DFT results

Zr4SiCdC2 (P-6m2, #187) / PET-MAD-S 1.6 (machine-learned potential) / volume 17.3 Å^3/atom